First-principles data

With r²SCAN, we obtain for NaSrOsTcO6 [P21] a maximum local magnetic moment of 1.32 μB and a volume magnetization μ<sub>0M</sub> of 0.00 T. With r²SCAN+U, we obtain for Mn<sub>2</sub>SbO<sub>6</sub> [P4<sub>2</sub>/mnm] a maximum local magnetic moment of 3.16 μB, a volume magnetization μ<sub>0M</sub> of 0.86 T, an absolute value of the spin polarization at E<sub>F</sub> of 100 % and an energy of the lowest non-ferromagnetic order relative to the ferromagnetic state of 21 meV per magnetic atom. Calculations on zircon-type YbAsO<sub>4</sub> with r²SCAN yield a maximum local magnetic moment of 0.97 μB and a volume magnetization μ<sub>0M</sub> of 0.00 T. With r²SCAN, we obtain for MnGe<sub>2</sub> (manganese germanide) [I4/mcm] a maximum local magnetic moment of 2.69 μB, a volume magnetization μ<sub>0M</sub> of 0.00 T, an absolute value of the spin polarization at E<sub>F</sub> of 0.0 % and an energy of the lowest non-ferromagnetic order relative to the ferromagnetic state of -17.7 meV per magnetic atom. With r²SCAN, we obtain for Rb<sub>2</sub>LiFe<sub>2</sub>S<sub>4</sub> (rubidium lithium iron sulfide) [C2/m] a maximum local magnetic moment of 3.37 μB, a volume magnetization μ<sub>0M</sub> of 0.00 T and an energy of the lowest non-ferromagnetic order relative to the ferromagnetic state of -206 meV per magnetic atom. With r²SCAN+rVV10, we obtain for natalyite (NaVSi<sub>2</sub>O<sub>6</sub>) a maximum local magnetic moment of 1.49 μB, a volume magnetization μ<sub>0M</sub> of 0.00 T and an energy of the lowest non-ferromagnetic order relative to the ferromagnetic state of -14 meV per magnetic atom. With r²SCAN, we obtain for intermetallic Mn<sub>2</sub>NiAl<sub>2</sub> [I4/mmm] a maximum local magnetic moment of 3.02 μB, a volume magnetization μ<sub>0M</sub> of 0.00 T, an absolute value of the spin polarization at E<sub>F</sub> of 0.0 % and an energy of the lowest non-ferromagnetic order relative to the ferromagnetic state of -51 meV per magnetic atom. Calculations on Rb<sub>4</sub>RhO<sub>4</sub> (rubidium rhodium oxide) [I4/m] with r²SCAN yield a maximum local magnetic moment of 1.33 μB, a volume magnetization μ<sub>0M</sub> of 0.00 T and an energy of the lowest non-ferromagnetic order relative to the ferromagnetic state of -11 meV per magnetic atom. Calculations on EuCo<sub>2</sub>Si<sub>2</sub> (europium cobalt silicide) [I4/mmm] with GGA-PBE yield a maximum local magnetic moment of 6.55 μB, a volume magnetization μ<sub>0M</sub> of 0.00 T, an absolute value of the spin polarization at E<sub>F</sub> of 0.0 % and an energy of the lowest non-ferromagnetic order relative to the ferromagnetic state of -2 meV per magnetic atom. Calculations on CuNi<sub>2</sub>O<sub>4</sub> (copper nickel oxide) [P-1] with r²SCAN yield a maximum local magnetic moment of 1.52 μB, a volume magnetization μ<sub>0M</sub> of 0.00 T and an absolute value of the spin polarization at E<sub>F</sub> of 0.0 %. With r²SCAN+U, we obtain for Rb<sub>4</sub>Ti<sub>3</sub>F<sub>13</sub> (rubidium titanium fluoride) [I-4] (remark: the magnetic order is undecided) a maximum local magnetic moment of 0.71 μB, a volume magnetization μ<sub>0M</sub> of 0.10 T and an energy of the lowest non-ferromagnetic order relative to the ferromagnetic state of 0.0 meV per magnetic atom. Calculations on Ni5In2Si4O16 [C2/m] with r²SCAN+U (remark: the magnetic order is undecided) yield a maximum local magnetic moment of 1.70 μB, a volume magnetization μ<sub>0M</sub> of 0.43 T and an energy of the lowest non-ferromagnetic order relative to the ferromagnetic state of 0.0 meV per magnetic atom. Calculations on intermetallic CeNiGa<sub>2</sub> [Cmmm] with r²SCAN yield a maximum local magnetic moment of 0.79 μB, a volume magnetization μ<sub>0M</sub> of 0.00 T, an absolute value of the spin polarization at E<sub>F</sub> of 0.0 % and an energy of the lowest non-ferromagnetic order relative to the ferromagnetic state of -4 meV per magnetic atom. Calculations on CuCo<sub>6</sub>O<sub>7</sub> (copper cobalt oxide) [C2/m] with r²SCAN+U yield a maximum local magnetic moment of 2.58 μB, a volume magnetization μ<sub>0M</sub> of 0.00 T and an energy of the lowest non-ferromagnetic order relative to the ferromagnetic state of -60.3 meV per magnetic atom. Calculations on Sr<sub>3</sub>Rh<sub>2</sub>O<sub>7</sub> (strontium rhodium oxide) [I4/mmm] with r²SCAN (remark: the magnetic order is undecided) yield a maximum local magnetic moment of 0.58 μB, a volume magnetization μ<sub>0M</sub> of 0.16 T, an absolute value of the spin polarization at E<sub>F</sub> of 91 % and an energy of the lowest non-ferromagnetic order relative to the ferromagnetic state of 0.0 meV per magnetic atom. Calculations on RbFeF<sub>4</sub> (rubidium iron fluoride) [P4/mbm] with r²SCAN+U yield a maximum local magnetic moment of 4.03 μB, a volume magnetization μ<sub>0M</sub> of 0.00 T and an energy of the lowest non-ferromagnetic order relative to the ferromagnetic state of -92 meV per magnetic atom. Calculations on intermetallic W<sub>2</sub>ReCo [Cmcm] with r²SCAN yield a maximum local magnetic moment of 1.81 μB, a volume magnetization μ<sub>0M</sub> of 0.47 T, an absolute value of the spin polarization at E<sub>F</sub> of 6 % and an energy of the lowest non-ferromagnetic order relative to the ferromagnetic state of 8 meV per magnetic atom. Calculations on NiMnTiO<sub>4</sub> (nickel manganese titanium oxide) [Imma] with GGA-PBEsol yield a maximum local magnetic moment of 3.55 μB, a volume magnetization μ<sub>0M</sub> of 0.48 T and an energy of the lowest non-ferromagnetic order relative to the ferromagnetic state of -148 meV per magnetic atom. With r²SCAN, we obtain for intermetallic CoNi<sub>5</sub>Pt [Cm] a maximum local magnetic moment of 2.05 μB, a volume magnetization μ<sub>0M</sub> of 0.88 T, an absolute value of the spin polarization at E<sub>F</sub> of 71 % and an energy of the lowest non-ferromagnetic order relative to the ferromagnetic state of 49 meV per magnetic atom. Calculations on CsMnScTe<sub>3</sub> (cesium manganese scandium telluride) [Cmcm] with r²SCAN+rVV10 yield a maximum local magnetic moment of 4.19 μB, a volume magnetization μ<sub>0M</sub> of 0.00 T and an energy of the lowest non-ferromagnetic order relative to the ferromagnetic state of -81.8 meV per magnetic atom. Experiment gives K2NiF4 (I4/mmm) an ordered moment of 2 μB (K2NiF4 type, for Ni). With r²SCAN+rVV10, we obtain for Ruddlesden–Popper K<sub>2</sub>NiF<sub>4</sub> a maximum local magnetic moment of 1.68 μB, a volume magnetization μ<sub>0M</sub> of 0.00 T and an energy of the lowest non-ferromagnetic order relative to the ferromagnetic state of -83 meV per magnetic atom. Calculations on Hf<sub>5</sub>CrTe<sub>2</sub> (hafnium chromium telluride) [I4/mcm] with r²SCAN+rVV10 yield a maximum local magnetic moment of 1.67 μB, a volume magnetization μ<sub>0M</sub> of 0.00 T, an absolute value of the spin polarization at E<sub>F</sub> of 0.0 % and an energy of the lowest non-ferromagnetic order relative to the ferromagnetic state of -8.9 meV per magnetic atom. Calculations on Y<sub>2</sub>NiOsO<sub>6</sub> (yttrium nickel osmium oxide) [P2<sub>1</sub>/c] with r²SCAN yield a maximum local magnetic moment of 1.55 μB and a volume magnetization μ<sub>0M</sub> of 0.00 T. With r²SCAN+rVV10, we obtain for Co<sub>5</sub>Se<sub>4</sub>I<sub>2</sub> [P-4m2] a maximum local magnetic moment of 2.28 μB, a volume magnetization μ<sub>0M</sub> of 0.00 T and an energy of the lowest non-ferromagnetic order relative to the ferromagnetic state of -180 meV per magnetic atom. With r²SCAN+U+rVV10, we obtain for K<sub>2</sub>MnCl<sub>4</sub> (potassium manganese chloride) [Cmce] a maximum local magnetic moment of 4.45 μB, a volume magnetization μ<sub>0M</sub> of 0.00 T and an energy of the lowest non-ferromagnetic order relative to the ferromagnetic state of -32 meV per magnetic atom. With HSE06, we obtain for Fe<sub>2</sub>VO<sub>5</sub> (iron vanadium oxide) [C2/c] a maximum local magnetic moment of 4.00 μB, a volume magnetization μ<sub>0M</sub> of 0.00 T and an energy of the lowest non-ferromagnetic order relative to the ferromagnetic state of -67 meV per magnetic atom. Calculations on MgFeMo<sub>2</sub>O<sub>8</sub> (magnesium iron molybdenum oxide) [P1] with r²SCAN+U yield a maximum local magnetic moment of 3.88 μB, a volume magnetization μ<sub>0M</sub> of 0.00 T and an energy of the lowest non-ferromagnetic order relative to the ferromagnetic state of -64 meV per magnetic atom. Calculations on BaCrSiO<sub>4</sub> [Pmn2<sub>1</sub>] with r²SCAN+U (remark: the magnetic order is undecided) yield a maximum local magnetic moment of 3.10 μB, a volume magnetization μ<sub>0M</sub> of 0.43 T and an energy of the lowest non-ferromagnetic order relative to the ferromagnetic state of -0.2 meV per magnetic atom. With r²SCAN+rVV10, we obtain for LaMg<sub>2</sub>RuO<sub>6</sub> (lanthanum magnesium ruthenium oxide) [C2/m] a maximum local magnetic moment of 1.60 μB, a volume magnetization μ<sub>0M</sub> of 0.00 T and an energy of the lowest non-ferromagnetic order relative to the ferromagnetic state of -32 meV per magnetic atom. With r²SCAN, we obtain for LaTh2FeSb6 [C222] a maximum local magnetic moment of 2.73 μB, a volume magnetization μ<sub>0M</sub> of 0.00 T, an absolute value of the spin polarization at E<sub>F</sub> of 0.0 % and an energy of the lowest non-ferromagnetic order relative to the ferromagnetic state of -117.5 meV per magnetic atom. Calculations on intermetallic Cr<sub>3</sub>Pt [Cmcm] with r²SCAN yield a maximum local magnetic moment of 3.05 μB, a volume magnetization μ<sub>0M</sub> of 0.72 T, an absolute value of the spin polarization at E<sub>F</sub> of 24 % and an energy of the lowest non-ferromagnetic order relative to the ferromagnetic state of -455 meV per magnetic atom. Calculations on UZrTe<sub>8</sub> (uranium zirconium telluride) [P4/mcc] with r²SCAN (remark: the magnetic order is undecided) yield a maximum local magnetic moment of 2.03 μB, a volume magnetization μ<sub>0M</sub> of 0.07 T, an absolute value of the spin polarization at E<sub>F</sub> of 72 % and an energy of the lowest non-ferromagnetic order relative to the ferromagnetic state of 0.0 meV per magnetic atom.